Computed values

a-FeCoSiP (atomic ratio Fe:Co:Si:P = 48:22:19:11); r²SCAN (remark: a learned potential made the glass); material density: 7.01 g/cm3
non-crystalline Zr–Ti–O (19 at.% Zr, 14.3 at.% Ti and 66.7 at.% O); r2SCAN+rVV10 (remark: a learned potential made the glass); material density: 4.955 g/cm3; Young's modulus: 129.377 GPa; average cation coordination: 6.260; avg. bond length: 2.062 Å; formation energy E<sub>f</sub>: -3.511 eV per atom